Simulation summary

crystal, space group, functional, result
Ba2CaAg6, P6/mmm, r²SCAN, reflectance (450 nm) 56 %; reflectance (550 nm) 61 %; reflectance (633 nm) 61 %; reflectance (650 nm) 60 %
Bi2SbS4Cl, C2/m, r²SCAN+rVV10, theoretical least direct gap 0.71 eV; theoretical band gap with spin-orbit coupling 0.00 eV
NiCuGaAl, F-43m, r²SCAN, elastic constant (C11) 180 GPa; elastic constant (C12) 146 GPa; elastic constant (C44) 107 GPa
Hf2ZnB2, Cmmm, r²SCAN, nearest neighbours (B–B) 1.78 Å; nearest neighbours (Hf–B) 2.46 Å; nearest neighbours (Zn–B) 2.60 Å